a free-standing (110) film of 6 cation layers cut from rutile (P42/mnm) SnO2, 2×1 cell, bare, doped with 1 Zn for Sn and 1 O vacancy per 43 Å² cell, dopants in the outermost cation layer | r2SCAN+rVV10 (remark: not checked against measurements) | solution energy (taking up wurtzite ZnO and giving off rutile SnO2) 0.415 eV per Zn | change in vacuum-level discontinuity on dopant incorporation (surface near the dopants minus remote surface) -0.69 eV
clean RuAl(110) surface, ordered monolayer of the carboxylic acid C13H26O2 (R-COOH → RCOO* + ½ H2, R = dodecyl), surface density 3.99 molecules per nm², 1 in each cell | rev-vdW-DF2 (remark: this kind of calculation missed its lab check; r2SCAN+rVV10's magnetism here may be an artefact) | monolayer thickness d between the uppermost atoms of the uncoated substrate and of the molecules, neglecting H 13.9 Å